α-cristobalite SiO2(101) with a single-silanol density of 4.9 nm⁻², reaction O-H* + GeCl4 + pyridine → O-GeCl3* + pyridine·HCl (first ligand exchange), 1.63 nm² cell | HSE06-D3(BJ)//r2SCAN+rVV10 with a ωB97M-V cluster correction (remark: not checked against measurements) | co-adsorption energy of both molecules before reaction (negative if bound): -1.37 eV | reaction energy (from the separated reactants to the separated products): -0.33 eV | reaction energy (from the separated reactants to the adsorbed products, before desorption): -1.75 eV | desorption energy of the gaseous product: 1.42 eV